At the DFT-r2SCAN level, lithium mercury vanadium oxide (LiHgVO4) (space group Ima2) shows an enthalpy of formation of -1.90 eV per atom.
At the r2SCAN+rVV10 level, CsCu(OH)3 (space group Cmcm) shows a calculated band gap of 1.54 eV.
At the DFT-r2SCAN level, the W-Rh compound WRh (space group Pmma) shows a compression modulus of 314 GPa.
According to DFT-r2SCAN, UNi2Al3 (space group P6/mmm) has a maximum atomic magnetic moment μ_max of 2.18 Bohr magnetons, a saturation magnetisation μ_0M_s of 0.00 T, a modulus of the electron spin polarization P(EF) of 0.0 % and an E(lowest non-FM order) − E(FM) of -77 meV per magnetic atom.
At the DFT-r2SCAN level, zirconium manganese iridium silicide (Zr2MnIrSi2) (space group Pmc2_1) shows a modulus of elasticity in shear of 101.4 GPa and a Young's modulus of 253 GPa.
At the DFT-r2SCAN level, Ba2YWO6 (space group Fm-3m) (remark: the magnetic order is undecided) shows a net spin moment of 0.00 μ_B/atom.
According to DFT-r2SCAN, sodium chromium nitride (Na2CrN2) (space group Ibam) has a maximum atomic magnetic moment μ_max of 1.12 Bohr magnetons, a saturation magnetisation μ_0M_s of 0.00 T and an E(lowest non-FM order) − E(FM) of -116 meV per magnetic atom.
According to r2SCAN+U, vanadium molybdenum oxide (VMoO3) (space group R3c) has a calculated Eg^dir of 1.50 eV.
At the DFT-PBE level, Sr2Mg(BO3)2 (space group C2/m) shows an enthalpy of formation of -2.80 eV per atom.
At the r2SCAN+U level, Hg2SiO4 (space group I4_1/a) shows an enthalpy of formation of -1.55 eV per atom.
According to r2SCAN+rVV10, Cs3VO(CO3)(O2)2 (space group Cm) has a compression modulus of 30 GPa.
According to DFT-HSE06, Rb2BaP2O7 (space group R-3m) has a calculated Eg^dir of 5.76 eV, a density of 3.45 g/cc and a ΔE vs. competing phases of 33 meV per atom.
At the DFT-r2SCAN level, Tl2Cd2Te3 (space group Cmc21) shows a density of 6.85 g/cc, a ΔE vs. competing phases of 11 meV per atom and a cohesion energy of 2.34 eV per atom.
According to DFT-PBE, the Ta-Ni compound Ta3Ni (space group I-4) has a net spin moment of 0.00 μ_B/atom.
At the r2SCAN+rVV10 level, Sm2ZrN2S2 (space group R-3m) shows a modulus of elasticity in shear of 29 GPa and a Young's modulus of 75 GPa.
According to DFT-r2SCAN, TaWB2O8 (space group I-4m2) has a modulus of elasticity in shear of 154 GPa and a Young's modulus of 393 GPa.